According to r²SCAN, Zn_Al at the Σ3 (111)[1-10] STGB in CsCl-type RhAl (solute at the most compressed Al site of the GB, 1 atom per 0.61 nm²) (remark: not checked against measurements) has a segregation energy from substitutional solution in the RhAl bulk (negative when the solute is bound) of 0.11 eV.